{"compound": "single W vacancy in amorphous W50Si20N30", "system": "site average", "method": "r2SCAN", "remark": "not checked against measurements; a learned potential made the glass; sites were chosen for an easy hop of the host's atom", "barrier for a neighbouring W atom to hop in [eV]": 1.21}